Compound	Space group	Case	Functional	Remark	Result
Bi<sub>4</sub>ScSbTe<sub>9</sub>	No. 8	Ge-for-Bi substitution (site 3 of 4), 1 out of 12	HSE06+D3(BJ)	-	calculated largest spacing between adjacent energy levels near the Fermi level 0.929 eV; calculated energy gap between occupied and unoccupied states 0.000 eV
ZnSiO<sub>3</sub>	No. 72	Mn-for-Zn substitution, 1 out of 8	PBEsol	-	calculated largest spacing between adjacent energy levels near the Fermi level 1.624 eV; calculated energy gap between occupied and unoccupied states 1.624 eV
LiHZnCO<sub>4</sub>	No. 31	-	PBEsol	-	calculated largest spacing between adjacent energy levels near the Fermi level 3.903 eV; calculated energy gap between occupied and unoccupied states 3.903 eV
Bi<sub>2</sub>Si<sub>3</sub>O<sub>9</sub>	No. 176	Co-for-Bi substitution, 1 out of 4	HSE06	doubtful	calculated largest spacing between adjacent energy levels near the Fermi level 2.535 eV